Crystal & System & Theory & Remark & Energy relative to the polar Pca21 film [meV per formula unit] \\
\hline
non-polar Pbcn phase of HfO2 & εxx = εyy = +1% referred to the polar phase's (101) plane, this phase's own lowest-energy orientation & r2SCAN+rVV10 & not checked against measurements & 76.4 \\